## gaseous CF3Cl, name: chlorotrifluoromethane
B2GP-PLYP-D3(BJ)//ωB97X-D3(BJ) results
remark: not checked against measurements; spin-contaminated
vertical detachment energy (VDE) of the highly stretched anion: 3.43 eV

## AlB2-type NbB2 (space group P6/mmm)
RPBE + Boltzmann transport results
remark: the same calculation in r2SCAN missed its lab check
λ$_{a}$ at 295 K, electron mean free path from (ρλ)_a/ρ$_{ph}$,a: 6.25 nm
c-axis electron mean free path at 295 K, ρλ/ρ$_{ph}$: 6.11 nm
current-weighted electron mean free path along the a axis at 295 K: 6.80 nm
electron mean free path along [001], weighted by contribution to the current, at 295 K: 6.70 nm